Calculated properties

Calculations on a neutral N self-interstitial (N_i) in CrMoCN in P-3m1 (32-atom supercell, elemental reference states) with PBEsol yield a defect formation energy of 3.70 eV. Calculations on a neutral P antisite on the As site (P_As) in AlB2PAs2 in Imm2 (30-atom supercell, elemental reference states) with WC (remark: doubtful: it includes the strain energy of another functional's geometry) yield a defect formation energy of -0.48 eV.